When a vacancy of Ti in rutile TiO2 (P42/mnm) (net spin 1 μB at charge -3 and 0 μB at charge -4) is calculated with hybrid DFT (HSE06) (remark: one charge is never the lowest (negative U); an unsure charge correction; depends on the cell's size; such values missed their lab check), the effective harmonic phonon energy of the q = -3 potential energy curve in the -3/-4 configuration coordinate diagram is 31 meV, the structural relaxation energy of the q = -4 state from the atomic positions of the q = -3 state is 1.60 eV, the S (q = -4, from the q = -3 geometry) is 40, the effective harmonic phonon energy of the q = -4 potential energy curve in the -3/-4 configuration coordinate diagram is 36 meV and the FWHM at 0 K of the luminescence from electron capture by a centre of charge -3 is 0.60 eV.
We ran PBEsol on HSE06 geometries on an O vacancy with added N (charge +5; 1.8 Å into the amorphous Al2O3 from the interface; nearest its centre are N at 0.0 Å, O at 1.2 Å and O at 1.2 Å) in a stack of amorphous Al2O3 on amorphous InGaZnO4 (remark: atoms' shifts narrowly missed their lab check; one small model of the interface; includes a wider rearrangement of the stack; an unsure alignment; atoms move off their sites) and found that its defect-induced initial-state O 1s binding-energy shift for one atom 1.2 Å from the defect center (lower-valued of 2 site types at that distance) is 4.07 eV, its defect-induced initial-state O 1s binding-energy shift for one atom 1.2 Å from the defect center (higher-valued of 2 site types at that distance) is 4.52 eV, its initial-state shift in the 3d binding energy of one indium atom caused by the defect centered 2.3 Å away is 1.17 eV, its initial-state shift in the 2p binding energy of one aluminum atom caused by the defect centered 2.7 Å away is 1.56 eV, its initial-state shift in the 2p binding energy of one aluminum atom caused by the defect centered 2.8 Å away is 1.00 eV and its initial-state shift in the 1s binding energy of one oxygen atom caused by the defect centered 2.8 Å away is 1.02 eV.
When a surface Pt atom (bonded to 9 Pt, and to Mo of the adsorbate; 0.2 Å above the adsorbate-free surface's top heavy atom) beside the adsorbed product of the step MoF6 → MoF5* + F* on bare Pt(111) (coverage 0.94 per nm²) is calculated with r²SCAN on r²SCAN+rVV10 geometries (remark: the program warned about the relaxation's electronic state; the product may have lower forms), the Bader effective charge of platinum in the ground state is -0.22 e and the QTAIM charge of Pt in the presence of the core hole, including the hole's charge is -0.16 e.
When gaseous SeCl(OMe) (name: chloro(methoxo)selenium) is calculated with binary-encounter-Bethe (BEB) theory on G0W0 levels//ωB97X-D3(BJ) (remark: not checked against measurements), the Maxwellian electron-impact ionization rate coefficient at T_e = 2 eV is 3.8e-16 m³/s, the Maxwellian electron-impact ionization rate coefficient at T_e = 3 eV is 2.8e-15 m³/s, the Maxwellian electron-impact ionization rate coefficient at T_e = 5 eV is 1.8e-14 m³/s and the Maxwellian electron-impact ionization rate coefficient at T_e = 10 eV is 8.8e-14 m³/s.
We ran binary-encounter-Bethe (BEB) theory on G0W0 levels//ωB97X-D3(BJ) on gaseous SnMe3(GeH3) (name: (germyl)trimethyltin) (remark: not checked against measurements) and found that its Maxwellian electron-impact ionization rate coefficient at T_e = 2 eV is 6.2e-16 m³/s, its Maxwellian electron-impact ionization rate coefficient at T_e = 3 eV is 4.9e-15 m³/s, its Maxwellian electron-impact ionization rate coefficient at T_e = 5 eV is 3.1e-14 m³/s and its Maxwellian electron-impact ionization rate coefficient at T_e = 10 eV is 1.5e-13 m³/s.
When an O atom (bonded to 3 In and 1 Ga at 1.89 to 2.34 Å) in amorphous In-Ga-Zn oxide (In:Ga:Zn = 4:1:1) (defect-free, quenched sample 6) is calculated with r²SCAN with semicore states (remark: such values missed their lab check; a learned potential made the glass), the ¹⁷O quadrupolar coupling constant C_Q is -2.34 MHz.
We ran harmonic transition-state theory on RPBE//rev-vdW-DF2 on the bond-breaking step MoF5* → MoF4* + F* on hydrogen-precovered molybdenum (110), 10.7 H nm⁻² (1.12 nm² cell) (remark: may be too fast, as any rise to the separated fragments isn't counted) and found that its log10 of the reactive sticking coefficient at 300 °C, neglecting site blocking by the layer is 0.0.
When the reaction Al(CH3CH(CH2)CH3)3Cl* + ZrCp2Cl* → Zr(CH3CH(CH2)CH3)Cp2Cl* + Al(CH3CH(CH2)CH3)2Cl* on Al-terminated D023-ZrAl3(110) is calculated with RPBE//rev-vdW-DF2 (remark: this method puts whole depositions too far uphill), the reaction energy relative to isolated adsorbed species, without coadsorbate interactions is 0.25 eV.
When Sb on Zn's site in zinc-blende ZnS (F-43m) is calculated with DD-RSH-CAM, the (3+/2+) CTL above the VBM is 0.70 eV, the (3+/2+) CTL below the CBM is 3.39 eV, the (2+/+) CTL above the VBM is 0.97 eV, the (2+/+) CTL below the CBM is 3.12 eV, the (+/0) CTL above the VBM is 2.71 eV and the donor ionization energy (+/0) is 1.39 eV.
When the F_C–Si_C pair in 4H-silicon carbide (4H polytype, charge 0, spin 1/2, on the quasi-cubic site of C and the quasi-cubic site of C, about C1 symmetry, nucleus: Si with 4 C at 1.85 to 1.90 Å, 2.97 Å from the atom with the most spin) is calculated with DD-PBE0 on HSE06 geometries, the Voronoi spin population of the atom is 0.017 electrons.
We ran DFT (r2SCAN) on BeSe (beryllium selenide) (#216) (in tension along [111], other stresses relaxed) and found that its transverse strain perpendicular to the loading direction and to [1-10] at 13.8% tensile strain is -1.3 % and its transverse strain perpendicular to the loading direction and to [1-10] at 15% tensile strain is -1.3 %.
We ran LAK on r²SCAN geometries on an O atom (bonded to 4 Zn; 3.27 Å from the defect) at an O vacancy (charge +2; the missing O was bonded to 2 In and 2 Zn; nearest metals Zn at 2.1 Å, Zn at 2.5 Å, In at 2.5 Å, Zn at 2.9 Å and In at 2.9 Å) in amorphous In-Zn mixed oxide with a molar In-to-Zn ratio of 1:3 (remark: such values missed their lab check; a learned potential made the glass; includes a lasting rearrangement of the glass) and found that its ¹⁷O quadrupolar coupling constant C_Q is 2.48 MHz.
When the reaction O-H* + O-La(C5H5)2* → (O)2La(C5H5)* + CpH (later ligand exchange; following O-H* + LaCp3 → O-La(C5H5)2* + CpH; the grafted La is bonded to one O and two OH of the surface) on OH-terminated amorphous SiO2 (4.1 OH nm⁻²) (1.45 nm² cell) is calculated with HSE06-D3(BJ)//r²SCAN+rVV10 (remark: one patch of a glass that a learned potential made), the theoretical thin-slab E_g including surface states prior to reaction is 4.58 eV, the top of the slab's occupied states referenced to vacuum before the step is -6.28 eV, the slab LUMO energy relative to vacuum before the reaction step is -1.70 eV, the theoretical thin-slab band gap including surface states at the transition state is 4.50 eV, the theoretical thin-slab E_g including surface states after reaction and desorption of any gaseous byproduct is 4.59 eV and the slab HOMO energy vs. vacuum after reaction (any gas-phase product removed) is -6.58 eV.
When the band of the rock of CH3 bonded to C (mixed with the N-C stretch of CH2 bonded to C and N; C-C stretch of CH3 bonded to C; the 2nd highest in wavenumber of 3 such; one mode per cell) at the reacting site after the step Hf(NEtMe)4 → Hf(NEtMe)3* + NEtMe* on clean Ge(100)-p(2×2) with buckled dimers (1.3 nm² cell) is calculated with r²SCAN+rVV10 (remark: the product may have lower forms), the relative contribution of the named vibration to the band is 25 %.
We ran PBEsol on HSE06 geometries on the Si_Al–Si_Al pair in theta-aluminum oxide (charge +1, spin 1/2, on the Al site with 4 O at a mean 1.77 Å and the Al site with 4 O at a mean 1.77 Å, about Cs symmetry, nucleus: Al with 6 O at 1.86 to 2.00 Å, 3.31 Å from the atom with the most spin) (remark: this charge is never the stable one; the isotropic part lacks core polarization) and found that its ²⁷Al isotropic hyperfine coupling constant is 87.7 MHz and its ²⁷Al anisotropic hyperfine constant b (A∥ = a + 2b) is 4.03 MHz.
We ran harmonic transition-state theory on rev-vdW-DF2 on the reaction AlH(CH3)2* → AlH(CH3)* + CH3* on Al-terminated RuAl(100) precovered with 1.9 chd per nm² (1.61 nm² cell, chd: 1,3-cyclohexadiene) (remark: this method missed its lab check on clean surfaces' barriers) and found that its log10(k_f/s⁻¹) at 200 °C is 2.9, its log10(k_f/s⁻¹) at 300 °C is 4.7, its log10(k_f/s⁻¹) at 400 °C is 6.0, its log10 of the backward rate constant in site⁻¹ s⁻¹ at 300 °C and unit coverages is 7.2 and its log10 of the reactive sticking coefficient at 300 °C, neglecting site blocking by the layer is 0.0.
When Ir(C2H4)2(acac) adsorbed on Ir(100) (acac: acetylacetonate) is calculated with rev-vdW-DF2, the shortest bond from adsorbate Ir to surface Ir is 2.65 angstrom, the shortest C-Ir distance (adsorbate C, surface Ir) is 2.10 angstrom, the shortest H-Ir distance (adsorbate H, surface Ir) is 1.98 angstrom, the shortest O-Ir distance (adsorbate O, surface Ir) is 2.04 angstrom, the max. Ir-C bond length (adsorbate) is 2.21 angstrom and the r_max(C–C), adsorbate-internal bonds is 1.52 angstrom.
When the point defect Cu_i in zinc blende indium phosphide (charge +1) is calculated with HSE06 (partly with r²SCAN force constants) + T-matrix (remark: not checked against measurements; the defect's scattering is probably a little low; a charged defect's resonance can depend on the cell's size; rough, as it relaxed to another structure than r2SCAN's; that move may be an artifact of one k-point), the lowest resonant phonon-scattering frequency, sharp or broad, from the scattering phase shifts is 1.5 THz.
We ran r²SCAN with half a core hole on an O atom (neighbours Zn at 1.89 Å (which has 4 O), In at 2.07 Å (5 O), In at 2.23 Å (5 O)) in InGaZnO4 (amorphous, low density, 4.75 g/cm³) (defect-free, quenched sample 6, 1 eV broadening, energy scale calibrated to ZnO's measured peak) (remark: such values missed their lab check; a learned potential made the glass) and found that its photon energy at which the O K-edge absorption cross section first reaches 0.25 Mb is 530.93 eV, its centre of gravity of the oxygen K-edge X-ray absorption spectrum over 528–548 eV is 538.30 eV, its photon energy of the 1st of 3 absorption maxima at the oxygen K edge is 532.4 eV, its O K-edge absorption peak energy (2nd of 3 peaks) is 534.2 eV and its position of the 3rd of 3 oxygen K-edge X-ray absorption peaks is 537.8 eV.
When the aqueous reaction H3PO4 + GeH(OH)(SiH3)2 → H2O + P(O)(OH)2(OGeH(SiH3)2) (undissociated molecules at 1 mol/L in pure water, no explicit solvent) is calculated with r²SCAN-D4/SMD//B3LYP-D4 (remark: checked against only a few measurements), the ΔG of reaction (25 °C) is -10.8 kJ mol⁻¹.
We ran DFT (r2SCAN) on a Zn atom (bonded to 4 O; 3.51 Å from the defect) at interstitial H (charge -1; as a hydroxyl; nearest metals Zn at 2.3 Å, Zn at 2.3 Å, Ga at 2.4 Å, Zn at 2.4 Å and Zn at 2.6 Å) in amorphous Ga-Zn mixed oxide with a molar Ga-to-Zn ratio of 1:5 (remark: such values missed their lab check; a learned potential made the glass; it may ionize in a larger cell; metals trap two of the electrons, and in HSE06 such forms are almost never as stable as charge +1) and found that its ⁶⁷Zn quadrupole coupling C_Q (eQV_zz/h) is 16.2 MHz and its asymmetry parameter of the nuclear quadrupole interaction is 0.19.
We ran optB88-vdW//rev-vdW-DF2 on the reaction SiH3N(CH3)2* → N(CH3)2* + SiH3* on Si-terminated C54-TiSi2(111) precovered with 17.6 Ti per nm² (1.36 nm² cell) (remark: the same calculation in rev-vdW-DF2 missed its lab check on clean surfaces' barriers; the program warned about an electronic state; the clean surface's value is doubtful) and found that its transition-state energy relative to that on the clean surface, both referenced to the gas phase is -1.83 eV.
When an O atom (bonded to 2 In and 2 Ga; 3.52 Å from the defect) at an O vacancy holding two H (charge +2; as one H on metal and a hydroxyl; the missing O was bonded to 3 Ga; nearest metals Ga at 2.0 Å, Ga at 2.1 Å, Ga at 2.3 Å, Ga at 2.8 Å and Ga at 3.1 Å) in amorphous In-Ga mixed oxide with a molar In-to-Ga ratio of 1:2 is calculated with HSE06 on r²SCAN geometries (remark: such values missed their lab check; a learned potential made the glass), the ¹⁷O quadrupolar coupling constant C_Q is 4.54 MHz.
We ran DD-PBE0 on HSE06 geometries on the Si_Hf–O_i pair in ordered Hf0.5Zr0.5O2 (#7) (polar orthorhombic phase, Hf and Zr in alternate (001) planes, charge -1, spin 1/2, about C1 symmetry, nucleus: Si with 6 O at 1.74 to 2.01 Å, part of the defect, 1.75 Å from the atom with the most spin) (remark: this charge is never the stable one; the isotropic part lacks core polarization) and found that its Fermi-contact hyperfine coupling a for silicon-29 is 18.1 MHz and its A_dip(²⁹Si) (A∥ = A_iso + 2A_dip) is -0.97 MHz.
When an ordered monolayer of the thiol C6H6S (R-SH → RS* + ½ H2, R = phenyl) on adsorbate-free Al(111) surface is calculated with r²SCAN+rVV10 on rev-vdW-DF2 geometries (remark: this kind of calculation missed its lab check), the molecular areal density of lowest energy per molecule (candidates 3.63, 4.15 and 4.84) is 3.63 molecules/nm².
We ran ωB97X-D3(BJ) on gaseous MnEt(CO)4⁻ (doublet, rearranged, anion of: tetracarbonyl(ethyl)manganese) and found that its vibrational zero-point energy is 2.674 eV.
We ran PW6B95-D3(BJ)//ωB97X-D3(BJ) on the gas-phase abstraction Al(CH3CH(CH3)O)(CH3)2 + Br → Al(CH3CH(CH2)O)(CH3)2 + HBr and found that its H(products) − H(reactants) at 298 K is 63.7 kJ mol⁻¹.
When an O atom (bonded to 1 Ga and 3 Zn at 1.87 to 2.07 Å) in amorphous Ga-Zn mixed oxide with a molar Ga-to-Zn ratio of 1:1 (defect-free, quenched sample 7) is calculated with LAK on r²SCAN geometries (remark: such values missed their lab check; a learned potential made the glass), the ¹⁷O quadrupolar coupling constant C_Q is 2.96 MHz.
When the point defect Pt_i in rhombohedral yttrium oxyfluoride (#166) is calculated with r²SCAN with HSE06 band edges (remark: a lower state may be missing; spin-orbit coupling matters here, and is left out; less sure for a partly filled d or f shell; the host's gap may be too narrow), the (2+/0) CTL above the VBM is 3.01 eV and the (2+/0) CTL below the CBM is 3.63 eV.
We ran PBEsol + defect scattering theory on the O_i–V_Y pair in Al3Y (#194) (remark: not checked against measurements) and found that its orientationally averaged specific residual resistivity (dilute limit) is 61.8 μΩ cm per at.%.
We ran RPBE//r²SCAN+rVV10 on the reaction CH3* + H* → CH4(g) (recombinative desorption) at two neighbouring top atoms (C-CH3 and C-H) on otherwise H-covered diamond(111) (0.88 nm² cell) (remark: r2SCAN+rVV10 missed its lab check on barriers; a spin crossing wasn't calculated; a structure isn't fully relaxed) and found that its reverse activation energy relative to the adsorbed products is 0.82 eV.
We ran hybrid DFT (HSE06) on a Si dangling bond (backed by three N) with added SH near the interface of Si3N4 on the polar faces of GaN (1.0 Å into the amorphous Si3N4 from interface 2, the N face, (000-1), of GaN against Si3N4) (remark: one site in one model; the site was built around H, so may be tight; a lower structure may be missing; the passivant doesn't stay bonded at the defect; the defect moves or rebonds away from this site; not checked against measurements) and found that its binding energy (bound if positive) w.r.t. the free SH radical, p-type limit with E_F at the VBM of GaN is 6.19 eV.